Simulation summary

BaSrMnTe3 (Pnma)
functional: r2SCAN+rVV10
me* (DOS): 0.66 m_0
effective density of states at the conduction band edge at 300 K: 1.3e+19 cm^-3
separation between the lowest conduction band and the next one of the same spin: 0.02 eV
valence-band hole effective mass: 1.7 m_0
hole density-of-states effective mass: 1.5 m_0
NV (300 K): 4.8e+19 cm^-3

Li3B7O12 (P-1)
functional: r2SCAN meta-GGA
me* (DOS): 0.74 m_0
effective density of states at the conduction band edge at 300 K: 1.6e+19 cm^-3
energy of the next conduction band above the lowest one: 1.03 eV
valence-band hole effective mass: 7.5 m_0
hole density-of-states effective mass: 8.1 m_0
NV (300 K): 5.7e+20 cm^-3

RuNiTlCl6 (P312)
functional: r2SCAN+U+rVV10
me* (DOS): 5.1 m_0
effective density of states at the conduction band edge at 300 K: 2.9e+20 cm^-3
separation between the lowest conduction band and the next one of the same spin: 1.23 eV
valence-band hole effective mass: 9.5 m_0
hole density-of-states effective mass: 9.7 m_0
NV (300 K): 7.5e+20 cm^-3

C4H6Cl2N2OV (P-1)
functional: r2SCAN+rVV10
me* (DOS): 11 m_0
effective density of states at the conduction band edge at 300 K: 8.9e+20 cm^-3
separation between the lowest conduction band and the next one of the same spin: 0.00 eV
spin splitting between the conduction band edges: 0.10 eV
valence-band hole effective mass: 14 m_0
hole density-of-states effective mass: 9.9 m_0

FeH6P3O12 (R-3c)
functional: r2SCAN+U
me* (DOS): 41 m_0
effective density of states at the conduction band edge at 300 K: 6.5e+21 cm^-3
separation between the lowest conduction band and the next one of the same spin: 0.00 eV
valence-band hole effective mass: 2.7 m_0
hole density-of-states effective mass: 8.1 m_0
NV (300 K): 5.8e+20 cm^-3

pentahydrite (MgSO4·5H2O)
functional: r2SCAN+rVV10
me* (DOS): 0.52 m_0
effective density of states at the conduction band edge at 300 K: 9.4e+18 cm^-3
energy of the next conduction band above the lowest one: 1.52 eV
valence-band hole effective mass: 9.4 m_0
hole density-of-states effective mass: 8.5 m_0
NV (300 K): 6.2e+20 cm^-3

C22H32N2O11 (P1)
functional: r2SCAN+rVV10
me* (DOS): 4.7 m_0
effective density of states at the conduction band edge at 300 K: 2.6e+20 cm^-3
energy of the next conduction band above the lowest one: 0.08 eV
valence-band hole effective mass: 20 m_0
hole density-of-states effective mass: 12 m_0
NV (300 K): 1e+21 cm^-3

Na3PO3Se (R3c)
functional: r2SCAN meta-GGA
me* (DOS): 0.39 m_0
effective density of states at the conduction band edge at 300 K: 6e+18 cm^-3
energy of the next conduction band above the lowest one: 1.62 eV
valence-band hole effective mass: 5.2 m_0
hole density-of-states effective mass: 15 m_0
NV (300 K): 1.5e+21 cm^-3

CaGe2O5 (Pbam)
functional: r2SCAN meta-GGA
me* (DOS): 0.33 m_0
effective density of states at the conduction band edge at 300 K: 4.8e+18 cm^-3
energy of the next conduction band above the lowest one: 2.06 eV
valence-band hole effective mass: 6.4 m_0
hole density-of-states effective mass: 13 m_0
NV (300 K): 1.2e+21 cm^-3

RhSc3O6 (R-3)
functional: r2SCAN meta-GGA
me* (DOS): 6.7 m_0
effective density of states at the conduction band edge at 300 K: 4.3e+20 cm^-3
energy of the next conduction band above the lowest one: 0.00 eV
valence-band hole effective mass: 3.7 m_0
hole density-of-states effective mass: 7.6 m_0
NV (300 K): 5.3e+20 cm^-3

CsBiSiS4 (P21/c)
functional: r2SCAN+rVV10
me* (DOS): 1.5 m_0
effective density of states at the conduction band edge at 300 K: 4.6e+19 cm^-3
energy of the next conduction band above the lowest one: 0.00 eV
valence-band hole effective mass: 4.3 m_0
hole density-of-states effective mass: 8.5 m_0
NV (300 K): 6.2e+20 cm^-3

RePCl9 (P-1)
functional: r2SCAN+rVV10
me* (DOS): 8.1 m_0
effective density of states at the conduction band edge at 300 K: 5.7e+20 cm^-3
separation between the lowest conduction band and the next one of the same spin: 0.03 eV
valence-band hole effective mass: 39 m_0
hole density-of-states effective mass: 10 m_0
NV (300 K): 8.3e+20 cm^-3

VScLiO4 (Imma)
functional: r2SCAN+U
me* (DOS): 1.6 m_0
effective density of states at the conduction band edge at 300 K: 5e+19 cm^-3
separation between the lowest conduction band and the next one of the same spin: 0.08 eV
valence-band hole effective mass: 4.6 m_0
hole density-of-states effective mass: 12 m_0
NV (300 K): 1.1e+21 cm^-3

FeCuGdBaO5 (P4mm)
functional: r2SCAN+U
me* (DOS): 2.3 m_0
effective density of states at the conduction band edge at 300 K: 8.6e+19 cm^-3
separation between the lowest conduction band and the next one of the same spin: 1.78 eV
valence-band hole effective mass: 0.60 m_0
hole density-of-states effective mass: 2.5 m_0
NV (300 K): 9.9e+19 cm^-3

Mn2Ba2F11 (P3_2)
functional: r2SCAN+U
me* (DOS): 6.5 m_0
effective density of states at the conduction band edge at 300 K: 4.2e+20 cm^-3
separation between the lowest conduction band and the next one of the same spin: 0.00 eV
spin splitting between the conduction band edges: 1.20 eV
valence-band hole effective mass: 35 m_0
hole density-of-states effective mass: 8.4 m_0

VCrKBr6 (P-31c)
functional: r2SCAN+U+rVV10
me* (DOS): 9.4 m_0
effective density of states at the conduction band edge at 300 K: 7.2e+20 cm^-3
separation between the lowest conduction band and the next one of the same spin: 0.00 eV
spin splitting between the conduction band edges: 1.64 eV
valence-band hole effective mass: 33 m_0
hole density-of-states effective mass: 15 m_0

AgCrSe2O6 (Pna2_1)
functional: r2SCAN+U
me* (DOS): 0.97 m_0
effective density of states at the conduction band edge at 300 K: 2.4e+19 cm^-3
separation between the lowest conduction band and the next one of the same spin: 0.35 eV
valence-band hole effective mass: 4.3 m_0
hole density-of-states effective mass: 3.7 m_0
NV (300 K): 1.8e+20 cm^-3

NiSnP2O8 (P2_1/m)
functional: r2SCAN+U
me* (DOS): 0.61 m_0
effective density of states at the conduction band edge at 300 K: 1.2e+19 cm^-3
separation between the lowest conduction band and the next one of the same spin: 0.67 eV
valence-band hole effective mass: 26 m_0
hole density-of-states effective mass: 15 m_0
NV (300 K): 1.4e+21 cm^-3

NaTlCaO3 (P21/m)
functional: r2SCAN meta-GGA
me* (DOS): 0.33 m_0
effective density of states at the conduction band edge at 300 K: 4.7e+18 cm^-3
energy of the next conduction band above the lowest one: 1.60 eV
valence-band hole effective mass: 1.9 m_0
hole density-of-states effective mass: 2.2 m_0
NV (300 K): 7.9e+19 cm^-3

BiAlNi2Hf2 (I-42d)
functional: r2SCAN meta-GGA
me* (DOS): 0.77 m_0
effective density of states at the conduction band edge at 300 K: 1.7e+19 cm^-3
energy of the next conduction band above the lowest one: 0.00 eV
valence-band hole effective mass: 1.1 m_0
hole density-of-states effective mass: 3.8 m_0
NV (300 K): 1.8e+20 cm^-3

monazite-type VPrO4
functional: r2SCAN meta-GGA
me* (DOS): 11 m_0
effective density of states at the conduction band edge at 300 K: 9.2e+20 cm^-3
energy of the next conduction band above the lowest one: 0.00 eV
valence-band hole effective mass: 4.7 m_0
hole density-of-states effective mass: 5.3 m_0
NV (300 K): 3.1e+20 cm^-3

cubic ZrPbO3
functional: r2SCAN meta-GGA
me* (DOS): 0.64 m_0
effective density of states at the conduction band edge at 300 K: 1.3e+19 cm^-3
energy of the next conduction band above the lowest one: 1.34 eV
valence-band hole effective mass: 1.7 m_0
hole density-of-states effective mass: 8.3 m_0
NV (300 K): 6e+20 cm^-3

M'-type TaYO4
functional: r2SCAN meta-GGA
me* (DOS): 3.0 m_0
effective density of states at the conduction band edge at 300 K: 1.3e+20 cm^-3
energy of the next conduction band above the lowest one: 0.12 eV
valence-band hole effective mass: 2.4 m_0
hole density-of-states effective mass: 2.4 m_0
NV (300 K): 9.5e+19 cm^-3

Ni5FeO4(BO3)2 (Pmc21)
functional: r2SCAN+U
me* (DOS): 4.0 m_0
effective density of states at the conduction band edge at 300 K: 2e+20 cm^-3
separation between the lowest conduction band and the next one of the same spin: 0.00 eV
valence-band hole effective mass: 2.4 m_0
hole density-of-states effective mass: 3.4 m_0
NV (300 K): 1.6e+20 cm^-3

Rb3KRh2O6 (C2/m)
functional: r2SCAN meta-GGA
me* (DOS): 24 m_0
effective density of states at the conduction band edge at 300 K: 3e+21 cm^-3
separation between the lowest conduction band and the next one of the same spin: 0.60 eV
valence-band hole effective mass: 47 m_0
hole density-of-states effective mass: 18 m_0
NV (300 K): 1.9e+21 cm^-3

ZnNa2SiO4 (Pna2_1)
functional: r2SCAN meta-GGA
me* (DOS): 0.44 m_0
effective density of states at the conduction band edge at 300 K: 7.3e+18 cm^-3
energy of the next conduction band above the lowest one: 1.62 eV
valence-band hole effective mass: 6.2 m_0
hole density-of-states effective mass: 9.7 m_0
NV (300 K): 7.6e+20 cm^-3

FeInGaO4 (Imma)
functional: r2SCAN+U
me* (DOS): 0.28 m_0
effective density of states at the conduction band edge at 300 K: 3.8e+18 cm^-3
separation between the lowest conduction band and the next one of the same spin: 2.50 eV
valence-band hole effective mass: 11 m_0
hole density-of-states effective mass: 11 m_0
NV (300 K): 9.5e+20 cm^-3

CeRbSe2 (P6_3/mmc)
functional: r2SCAN+rVV10
me* (DOS): 20 m_0
effective density of states at the conduction band edge at 300 K: 2.2e+21 cm^-3
separation between the lowest conduction band and the next one of the same spin: 0.00 eV
hole density-of-states effective mass: 26 m_0
NV (300 K): 3.4e+21 cm^-3
energy offset ΔE to the next same-spin valence band: 0.00 eV

C15H13BrN2O (P21)
functional: r2SCAN+rVV10
me* (DOS): 6.0 m_0
effective density of states at the conduction band edge at 300 K: 3.7e+20 cm^-3
energy of the next conduction band above the lowest one: 0.00 eV
valence-band hole effective mass: 7.1 m_0
hole density-of-states effective mass: 8.8 m_0
NV (300 K): 6.6e+20 cm^-3

KRb2Cs3As2 (P3m1)
functional: r2SCAN+rVV10
me* (DOS): 0.19 m_0
effective density of states at the conduction band edge at 300 K: 2e+18 cm^-3
energy of the next conduction band above the lowest one: 1.77 eV
valence-band hole effective mass: 2.4 m_0
hole density-of-states effective mass: 4.4 m_0
NV (300 K): 2.3e+20 cm^-3

MoO5P (Cc)
functional: r2SCAN+U
me* (DOS): 2.8 m_0
effective density of states at the conduction band edge at 300 K: 1.1e+20 cm^-3
separation between the lowest conduction band and the next one of the same spin: 0.12 eV
valence-band hole effective mass: 8.2 m_0
hole density-of-states effective mass: 11 m_0
NV (300 K): 8.8e+20 cm^-3

RuMg2RaH8 (P4_2/mmc)
functional: r2SCAN meta-GGA
me* (DOS): 0.70 m_0
effective density of states at the conduction band edge at 300 K: 1.5e+19 cm^-3
energy of the next conduction band above the lowest one: 0.37 eV
valence-band hole effective mass: 5.1 m_0
hole density-of-states effective mass: 11 m_0
NV (300 K): 8.7e+20 cm^-3